We ran PBEsol on B20 RhSn (+1% uniaxial strain along [110], other dimensions held) (remark: doubtful) and found that its DOS within ~0.2 eV of EF is 0.254 states/eV per atom. When tetragonal GdYSi4 (space group I-4m2) is calculated with PBEsol, the DOS within ~0.2 eV of EF is 0.474 states/eV per atom, the spin polarisation near the Fermi level is -13.20 % and the largest local magnetic moment (spin contribution) is 6.722 μ_B. We ran PBEsol on monoclinic SnSi3C2Ge2 (space group Pm) (at 15 GPa) and found that its DOS within ~0.2 eV of EF is 0.210 states/eV per atom. When trigonal Ge7C (space group P3m1) is calculated with revTPSS (remark: doubtful: the k-mesh, or the interpolation on it, may be too coarse), the DOS within ~0.2 eV of EF is 0.094 states/eV per atom. When rhombohedral TaCr4C5 (space group R-3m) (spins ferromagnetic) is calculated with LAK, the DOS within ~0.2 eV of EF is 0.332 states/eV per atom, the spin polarisation near the Fermi level is 45.91 % and the largest local magnetic moment (spin contribution) is 2.211 μ_B. We ran PBE on orthorhombic Si3C2Ge (space group Imm2) and found that its DOS within ~0.2 eV of EF is 0.130 states/eV per atom. We ran PBE on rhombohedral CaAgScN2 (space group R3m) (on the lattice of CaTlScN2) and found that its DOS within ~0.2 eV of EF is 0.499 states/eV per atom. We ran optB86b-vdW on Ge2SiC (space group P-4m2) (+2% biaxial strain in the (100) plane, other dimensions held) and found that its DOS within ~0.2 eV of EF is 0.077 states/eV per atom, its energy difference ΔE with respect to the unstrained lattice is 10.21 meV atom⁻¹ and its average in-plane stress (tensile positive) is 4.782 GPa. When orthorhombic AgCuPdSn (space group Pmm2) (on the lattice of AgCuNiSn) is calculated with r²SCAN (remark: doubtful: it relaxed to a cell whose proportions differ from the given one's by over 8%), the DOS within ~0.2 eV of EF is 0.291 states/eV per atom. We ran PW91 on hexagonal HfTiN2 (space group P-6m2) (-1% uniaxial strain along [1-100]) and found that its DOS within ~0.2 eV of EF is 0.275 states/eV per atom. When bcc gold is calculated with WC, the DOS within ~0.2 eV of EF is 0.286 states/eV per atom and the Fermi velocity averaged over the Fermi surface is 13.95 10⁵ m/s. When rhombohedral Nb2CO (space group R-3m) (+2% uniaxial strain along [1-100]) is calculated with PBEsol, the DOS within ~0.2 eV of EF is 0.305 states/eV per atom, the Fermi velocity averaged over the Fermi surface is 7.079 10⁵ m/s, the energy difference ΔE with respect to the unstrained lattice is 4.009 meV atom⁻¹ and the tension-positive uniaxial stress is 5.643 GPa. When monoclinic ZrTiV2N4 (space group P2/m) is calculated with PBE (remark: doubtful), the DOS within ~0.2 eV of EF is 0.547 states/eV per atom. We ran r²SCAN on rhombohedral SnC (tin carbide) (space group R-3m) and found that its DOS within ~0.2 eV of EF is 0.114 states/eV per atom. We ran vdW-DF-C09 on tetragonal Fe2RhCo (space group P4/mmm) (+2.25% shear strain between [100] and [001]) and found that its DOS within ~0.2 eV of EF is 0.823 states/eV per atom, its Fermi velocity averaged over the Fermi surface is 2.841 10⁵ m/s, its spin polarisation near the Fermi level is -65.98 %, its largest local magnetic moment (spin contribution) is 2.895 μ_B, its energy difference ΔE with respect to the unstrained lattice is 2.772 meV atom⁻¹ and its σ_shear is 2.783 GPa. When rhombohedral Si5Ge3Sn2 (space group R3m) (at 2 GPa) is calculated with PBEsol, the DOS within ~0.2 eV of EF is 0.202 states/eV per atom. When hexagonal TiSSe (space group P-6m2) is calculated with PBE (remark: doubtful), the DOS within ~0.2 eV of EF is 0.358 states/eV per atom. We ran optB88-vdW on tetragonal Hf4NbN5 (space group I4/mmm) (remark: doubtful) and found that its DOS within ~0.2 eV of EF is 0.332 states/eV per atom. When PtGe2 (space group Pnnm) (-1% biaxial strain in the (100) plane) is calculated with PBE, the DOS within ~0.2 eV of EF is 0.347 states/eV per atom, the energy difference ΔE with respect to the unstrained lattice is 1.806 meV atom⁻¹ and the average in-plane stress (tensile positive) is -1.621 GPa. We ran PBE on tetragonal AgCuZn2 (space group P4/mmm) and found that its DOS within ~0.2 eV of EF is 0.255 states/eV per atom and its Fermi velocity averaged over the Fermi surface is 11.97 10⁵ m/s. We ran LDA (VWN) on CuI2 (space group P4/mmm) (remark: doubtful) and found that its DOS within ~0.2 eV of EF is 0.592 states/eV per atom. We ran r²SCAN on tetragonal Mo2Al2Cu (space group I4mm) and found that its DOS within ~0.2 eV of EF is 0.578 states/eV per atom. When rhombohedral Zr2PO (space group R-3m) (at 7.5 GPa) is calculated with PBEsol, the DOS within ~0.2 eV of EF is 0.531 states/eV per atom and the Fermi velocity averaged over the Fermi surface is 5.367 10⁵ m/s. We ran PBEsol on tetragonal Ni2NH (space group P-4m2) (on the lattice of Ni2NF) and found that its DOS within ~0.2 eV of EF is 0.430 states/eV per atom and its Fermi velocity averaged over the Fermi surface is 1.954 10⁵ m/s.